Simulation summary

SiCl on Si-precovered Ru(0001) (15.7 Si/nm²), 1.02 nm² surface supercell by optB88-vdW//rev-vdW-DF2 (remark: the same calculation in rev-vdW-DF2 missed its lab check on clean surfaces; the layer is metastable) → formation energy (against SiH4(g), HCl(g) and H2(g)) -1.61 eV, change in adsorption energy from the clean surface (positive if weaker) 0.95 eV
CH2CHCC adsorbed on the Al/Co termination of CoAl(110) by optB88-vdW//rev-vdW-DF2 (remark: the same calculation in rev-vdW-DF2 missed its lab check) → formation energy (against CH4(g) and H2(g)) 4.62 eV
CCHCHCCHC on O-precovered Rh(111) (6.0 O/nm²), 1.01 nm² surface supercell by rev-vdW-DF2 (remark: this method missed its lab check on clean surfaces) → formation energy (against CH4(g) and H2(g)) 7.29 eV, change in adsorption energy from the clean surface (positive if weaker) 1.16 eV
Al(CH3CH(CH2)CH3)3F adsorbate on the (110) face of RhAl terminated by aluminum and rhodium by optB88-vdW//rev-vdW-DF2 (remark: the same calculation in rev-vdW-DF2 missed its lab check) → formation energy (against Al(s), CH4(g), HF(g) and H2(g)) 4.11 eV
CH3C(CH)O adsorbed on the Ni/Si termination of NiSi(111) by RPBE//rev-vdW-DF2 (remark: the same calculation in rev-vdW-DF2 missed its lab check) → formation energy (against CH4(g), H2O(g) and H2(g)) 2.78 eV
F on O's site in amorphous In2O3, at an O site originally bonded to In at 2.10 Å, In at 2.18 Å, In at 2.21 Å, In at 2.22 Å, Fermi level at the conduction band minimum, against ½F2 and ½O2 by HISS (remark: a learned potential made the glass; not checked against measurements; one site in one model; includes a lasting rearrangement of the glass) → formation energy (charge -1) 0.86 eV
fluorine interstitial (F_i) in a-In-Ga-Zn-O with In:Ga:Zn = 2:3:1, site of a twofold-coordinated fluoride anion at charge -1, F–Ga and F–Zn distances of 2.02 and 2.11 Å respectively, Fermi energy at the conduction band edge, with respect to ½F2 by HSE06 (remark: a learned potential made the glass; not checked against measurements; one site in one model) → formation energy (charge -1) -3.06 eV
SiI3 adsorbed on Cu(111) by RPBE//rev-vdW-DF2 (remark: the same calculation in rev-vdW-DF2 missed its lab check; some starts fell apart, so it may be short-lived) → formation energy (against HI(g), SiH4(g) and H2(g)) -2.04 eV
Al2O3/Al0.25Ga0.75N(0001) interface with a nearby oxygen vacancy, interface 2, Al0.25Ga0.75N (000-1) (N face)/amorphous Al2O3, d = 3.2 Å into the Al2O3, site bonded to 3 Al atoms, Fermi level at the VBM of Al0.25Ga0.75N, against O2 molecules by HISS (remark: one site in one model; not checked against measurements) → formation energy (charge +1) 2.88 eV, formation energy (charge 0) 6.91 eV
cyclic CH2CH2CH2CH2CH2CH adsorbed on the Si-terminated (10-11) surface of hexagonal MoSi2 by RPBE//rev-vdW-DF2 (remark: the same calculation in rev-vdW-DF2 missed its lab check) → formation energy (against CH4(g) and H2(g)) 5.36 eV
BC on the Si-terminated PtSi(011) surface (axes b < a < c) by r²SCAN+rVV10//rev-vdW-DF2 (remark: the same calculation in rev-vdW-DF2 missed its lab check; the surface itself rearranges) → formation energy (against BH3(g), CH4(g) and H2(g)) 2.52 eV
a Si vacancy near the interface of SiO2 on Si(001) (model 3), 8.8 Å into the Si from interface 2, at a site bonded to 4 Si, Fermi level at the VBM of Si, against Si by r2SCAN (remark: one site in one model; a nearby site is lower; a lower state of another sort isn't counted; the defect moves or rebonds away from this site; the carrier is trapped on other atoms nearby; not checked against measurements) → formation energy (charge -2) 5.12 eV